formula & case & method & remark & result \\
\hline
bare Mo(110) surface & C atom (in C12H11Mo; bonded to 2 C and Mo, and to 2 Mo of the surface) of reacted Mo(C6H6)2 (split into C12H11Mo (on Mo) and H (on Mo)), coverage 0.89 per nm² & r2SCAN ΔSCF on r2SCAN+rVV10 geometries & not checked against measurements; other products may be lower & core-level C 1s binding-energy shift (relative to C bonded to H, 2 C and Mo in gaseous Mo(C6H6)2, after adding the adsorbate-free surface's work function) -1.13 eV; initial-state part of the C 1s shift (relative to C bonded to H, 2 C and Mo in gaseous Mo(C6H6)2, after adding the adsorbate-free surface's work function) 1.53 eV; final-state (screening) part of the C 1s shift (relative to C bonded to H, 2 C and Mo in gaseous Mo(C6H6)2, after adding the adsorbate-free surface's work function) -2.66 eV \\
bare Ir(111) & C atom (bonded to H, O and 2 C) of intact adsorbed AlMe2(OiPr), coverage 0.98 per nm² & r2SCAN ΔSCF on r2SCAN+rVV10 geometries & not checked against measurements; partly dissociated, with a bond stretched by over 18% & core-level C 1s binding-energy shift (relative to C bonded to H, O and 2 C in gaseous AlMe2(OiPr), after adding the adsorbate-free surface's work function) -0.71 eV; initial-state part of the C 1s shift (relative to C bonded to H, O and 2 C in gaseous AlMe2(OiPr), after adding the adsorbate-free surface's work function) 1.59 eV; final-state (screening) part of the C 1s shift (relative to C bonded to H, O and 2 C in gaseous AlMe2(OiPr), after adding the adsorbate-free surface's work function) -2.30 eV \\
amorphous SiO$_2$ with 4.1 OH groups/nm² & C atom (bonded to 3 H and Al; one of 2 alike) of intact adsorbed AlMe2Cl, coverage 0.69 per nm² & r2SCAN ΔSCF on r2SCAN+rVV10 geometries & not checked against measurements; one small patch, and a learned potential made the glass; the surface is metastable, as it has a lower form & ΔE$_B$(C 1s) relative to gaseous Me2AlCl (reference C bound to 3 H and Al) -1.40 eV; initial-state part of the C 1s shift (relative to C bonded to 3 H and Al in gaseous AlMe2Cl) -0.91 eV; final-state (screening) part of the C 1s shift (relative to C bonded to 3 H and Al in gaseous AlMe2Cl) -0.49 eV \\
bare Ru(0001) surface & C atom (bonded to 3 H and N; one of 2 alike) of intact adsorbed SiMe3(NMe2), coverage 0.99 per nm² & RPBE ΔSCF on r2SCAN+rVV10 geometries & not checked against measurements & C 1s core-level shift vs. C bound to 3 H and N in gas-phase DMATMS after adding the work function of the adsorbate-free surface -0.75 eV \\